Computed values

Q: What does r²SCAN give for Sr8RhAu2In (P2/m)?
A: The ρλ along the worst axis is 45.7 ×10⁻¹⁶ Ω m².

Q: What does r²SCAN give for Hf4 Ir2 Rh1 (R-3m, No. 166)?
A: The ρλ along the worst axis is 15.5 ×10⁻¹⁶ Ω m².

Q: What does r²SCAN give for Co2 Pd1 Ta2 (P4/mbm, No. 127)?
A: The ρλ along the worst axis is 29.3 ×10⁻¹⁶ Ω m².

Task: estimate the r²SCAN result for Cu2 Y1 Zn3 (P6/mmm, No. 191).
Answer: ρλ along the worst axis 12.1 ×10⁻¹⁶ Ω m²

Q: What does r²SCAN give for As4 Hf3 Ni1 Pd3 (Pm, No. 6)?
A: The ρλ along the worst axis is 347 ×10⁻¹⁶ Ω m².

Task: estimate the r²SCAN result for Ag1 Au1 La4 N1 (Cmcm, No. 63).
Answer: ρλ along the worst axis 54.1 ×10⁻¹⁶ Ω m²

Task: estimate the r2SCAN+rVV10 result for As1 Se2 Si1 Zr2 (P-4m2, No. 115).
Answer: ρλ along the worst axis 65.0 ×10⁻¹⁶ Ω m²

Task: estimate the r²SCAN result for Al1 Ir2 Sc1 (P4/mmm, No. 123).
Answer: ρλ along the worst axis 160 ×10⁻¹⁶ Ω m²

Task: estimate the r²SCAN result for Al2 Co1 Fe1 Pt2 Ti2 (P-4m2, No. 115).
Answer: ρλ along the worst axis 21.1 ×10⁻¹⁶ Ω m² and degree of transport spin polarisation -1 %

Q: What does r²SCAN give for SrCa4Au5 (P4/mmm)?
A: The ρλ along the worst axis is 11.9 ×10⁻¹⁶ Ω m².

Q: What does r²SCAN give for Ag3 Au7 Sn2 (P2/m, No. 10)?
A: The ρλ along the worst axis is 12.9 ×10⁻¹⁶ Ω m².

Q: What does r²SCAN give for Mo3 Si4 Ti2 (Pnma, No. 62)?
A: The ρλ along the worst axis is 32.6 ×10⁻¹⁶ Ω m².

Q: What does r²SCAN give for Sc5MgP6 (C2/m)?
A: The ρλ along the worst axis is 33.2 ×10⁻¹⁶ Ω m².

Q: What does r²SCAN give for Ga4 Sc1 Ti2 (I4/mmm, No. 139)?
A: The ρλ along the worst axis is 20.7 ×10⁻¹⁶ Ω m².

Q: What does r²SCAN give for Ga5 Mn1 Pd6 (Cmmm, No. 65)?
A: The ρλ along the worst axis is 10.9 ×10⁻¹⁶ Ω m² and the degree of transport spin polarisation is 14 %.

Q: What does r²SCAN give for P2 Ta1 Ti1 (P-3m1, No. 164)?
A: The ρλ along the worst axis is 12.7 ×10⁻¹⁶ Ω m².